[r2SCAN+U] BaV4O8 (C2/m): mean electron effective mass = 4.20 electron masses
[r²SCAN] EuB2Se4 (I422): net magnetic moment = 1.00 μB per atom